With HSE06, we obtain for S substituting for F in YF$_{3}$ (yttrium trifluoride) (#176) (remark: further charges may be stable) a charge-state transition level (0/-) referenced to the VBM of 5.20 eV and a charge-state transition level (0/-) under the CBM of 5.23 eV.